DFT results

We ran DFT (PBEsol) on $\mathrm{As_{S}}$ in CuAl$_{2}$O$_{2}$S$_{2}$ (Imma) (1 in 8) and found that its energy of substitution is 2.0 eV.